Simulation summary

crystal; symmetry; theory; result
rhombohedral SrIrZnSn; R3m; DFT-r2SCAN; "C11 145 GPa; C12 74.8 GPa; C13 31.6 GPa; C33 91.1 GPa; C44 21.7 GPa; C14 -6.6 GPa"
orthorhombic VPdB; Cmcm; DFT-r2SCAN; "imaginary part of the interband dielectric function at 3 eV 15; imaginary part of the interband dielectric function at 5 eV 7.8"
hexagonal TlPuS2; P63/mmc; DFT-HSE06; calculated direct gap Eg^dir 2.62 eV
monoclinic V3As2; C2/m; DFT-r2SCAN; "n(V 3d) per atom summed over filled states 4.0; mean energy of the filled vanadium 3d states measured from the Fermi level -1.91 eV; n(As 4s) per atom summed over filled states 1.6; mean energy of the filled arsenic 4s states measured from the Fermi level -12.00 eV; n(As 4p) per atom summed over filled states 3.9; mean energy of the filled arsenic 4p states measured from the Fermi level -4.17 eV"